First-principles data

When FeIr<sub>3</sub> [Pmm2, orthorhombic] (double counting: fixed, kelvin: 600) is calculated with PBEsol+DMFT at 600 K with a fixed double counting, the magnetic ions' share of the states at the poorer edge of the gap by DMFT, taken as 0 if there is no gap or a wide band sets it is 0.0 %. When Li2S3Sn (monoclinic, C2/c) is measured, the density is 3.507 g/cm³ (X-ray density). We ran DFT-r2SCAN on Li<sub>2</sub>S<sub>3</sub>Sn [C2/m, monoclinic] and found that its density is 3.46 g/cm³ and its cohesive energy is 3.59 eV/atom. We ran r2SCAN+U on FeGaO<sub>3</sub> [P6<sub>3</sub>/mmc, hexagonal] and found that its volume is 10.5 Å³ per atom. When spinel Co<sub>2</sub>LiO<sub>4</sub> is calculated with DFT-r2SCAN, the formation energy is -1.52 eV per atom.